First-principles data

formula, case, method, remark, initial-state O 1s core-level shift (CLS) from the mean O binding energy in the defect-free film [eV]
amorphous InGaZnO₄ with a low mass density of 5.53 g cm⁻³, "O atom (neighbours Ga at 1.86 Å (which has 4 O), Zn at 1.94 Å (4 O), In at 2.32 Å (6 O), In at 2.40 Å (6 O)), non-defective cell, melt-quench realization 4", r²SCAN, not checked against measurements; a learned potential made the glass, 0.02